When GaN/In0.125Al0.375Ga0.5N on GaN(10−10) is calculated with HSE06 + SOC (remark: this method failed a lab check: barrier for holes), the valence band step from In$_{0.125}$Al$_{0.375}$Ga$_{0.5}$N to GaN is 0.159 eV.
We ran r²SCAN on amorphous Al$_{0.6}$Sc$_{0.4}$O$_{1.29}$N$_{0.14}$ on top of GaN (remark: a learned potential made the glass) and found that its insulator density is 3.265 g/cm³ and its high-frequency dielectric constant of the insulator is 3.489.